Calculated properties

PET-OMat-S (machine-learned potential) predicts that Ba₂ZnIn (space group P4/mmm, no. 123) (remark: without LO-TO splitting) has a highest optical phonon frequency at Γ of 93 cm-1.
PBEsol predicts that B7NAs6 (space group R3) has a hole effective mass (harmonic mean over directions) of 0.376 m0, a Hill shear modulus of 141.6 GPa, a VRH Young's modulus of 326.6 GPa, a C11 of 356.7 GPa and a C12 of 62.59 GPa.
HSE06 predicts that PtCuPS₂ (space group Cmc2₁, no. 36) has a ΔH_f of -0.6 eV atom⁻¹.
r2SCAN gives Ta₄Nb₄NiPd₃ (space group I4mm, no. 107) (pressurized to 1.5 GPa) a DOS near E_F (about ±0.4 eV) of 0.750 states/eV per atom.
PBEsol predicts that CuSnPTe (space group R3m, no. 160) has a bulk modulus of 63 GPa.
r²SCAN+D3(BJ) gives B2 RhAl (space group Pm-3m, no. 221) (+2% [110] uniaxial strain) a DOS near E_F (about ±0.2 eV) of 0.272 states/eV per atom, an average v_F of 5.699 10⁵ m/s, a total energy per atom referenced to zero strain of 4.936 meV atom⁻¹ and a σ_uniaxial (tensile > 0) of 6.080 GPa.
r²SCAN+SOC predicts that CsAu₂F₃ (space group Immm, no. 71) has a ΔH_f of -1.2 eV atom⁻¹.
r2SCAN gives ordered AgI₀.₇₅Cl₀.₂₅ (space group Pm-3m, no. 221) a mean clamped-ion dielectric constant of 5.941, a directionally averaged long-wavelength refractive index of 2.437 and a n_e − n_o of 0.000.
r2SCAN gives ScIn₂AlN₄ (space group Pmm2, no. 25) a hole effective mass (harmonic mean over directions) of 0.535 m0.
PBEsol predicts that Mg₄MnRu₃Al₄ (space group Immm, no. 71) has a DOS near E_F (about ±0.4 eV) of 0.580 states/eV per atom, a degree of spin polarisation around E_F of -24.46 %, a largest local spin magnetic moment μ_spin of 2.827 μ_B and an E_mix (ref. MgRuAl and MgMnAl, both Pmmm) of -5.097 meV atom⁻¹.
PBEsol predicts that Mg₂Sn₂PAs₃ (space group C2, no. 5) has a bulk modulus of 53 GPa.
PBEsol predicts that TiNbRu₂ (space group P4/mmm, no. 123) (under +1.2% shear between [100] and [001]) has a DOS near E_F (about ±0.2 eV) of 1.023 states/eV per atom, an average v_F of 3.232 10⁵ m/s, a total energy per atom referenced to zero strain of 0.604 meV atom⁻¹ and a shearing stress (τ) of 1.063 GPa.
PBEsol gives Pd₂Al (space group Cmc2₁, no. 36) (lattice fixed to that of Au₂Al) a lowest q = 0 optical phonon frequency ν_opt (minus sign if imaginary) of 57.64 cm-1.
r2SCAN predicts that Cs₂SrMg₂S₄ (space group C2/m, no. 12) has a volume of 30 Å³/atom.
PBEsol gives Hf2SnSiO8 (space group I-4m2) a mean clamped-ion dielectric constant of 4.343, a directionally averaged long-wavelength refractive index of 2.084 and a n_e − n_o of 0.130.
SevenNet-0 (machine-learned potential) predicts that InGa2AlAs4 (space group Pmm2) (+2.4% biaxial strain in the (100) plane) (remark: without LO-TO splitting) has a highest optical phonon frequency at Γ of 313 cm-1.